Simulation summary

HfScIr2 (P42/mmc), +1.2% uniaxial strain along [100] | CHGNet 0.3.0 (machine-learned potential) | elastic strain energy 0.072 meV per atom | uniaxial stress (tension positive) 0.130 GPa
cubic Hf₃N₄, +1.5% (110) biaxial strain | DFT (PBEsol) | elastic strain energy 6.813 meV per atom | half-trace of the in-plane stress tensor (compression negative) 6.619 GPa
tetragonal Sn₅Si₃ (P4̄m2), shear strain of +1.12% between the [110] and [001] directions | GFN1-xTB (tight binding) | elastic strain energy 0.242 meV per atom | shearing stress 0.261 GPa
Cu2GaAlSe4 (Aem2), +2.4% biaxial strain in the (001) plane | PET-OMat-S (machine-learned potential) | elastic strain energy 5.013 meV per atom | half-trace of the in-plane stress tensor (compression negative) 1.466 GPa
monoclinic Pb₅SnS₅Se (Pm), -1% strain applied along the [100] axis | MS-PBEl | elastic strain energy 0.396 meV per atom | uniaxial stress (tension positive) -0.394 GPa
Ruddlesden–Popper Sr₃V₂O₇, +1.2% strain applied along the [100] axis | CHGNet 0.3.0 (machine-learned potential) | elastic strain energy 0.502 meV per atom | uniaxial stress (tension positive) 1.011 GPa
trigonal GaB₅P₆ (P3m1), -3% (101̄0) biaxial strain | GFN1-xTB (tight binding) | elastic strain energy 26.36 meV per atom | half-trace of the in-plane stress tensor (compression negative) -11.04 GPa
Sr2Ca2Sb2S (I4/mmm), +2.25% shear strain between [001] and [110] | PET-OMAD-S (machine-learned potential) | elastic strain energy 1.016 meV per atom | shearing stress 0.436 GPa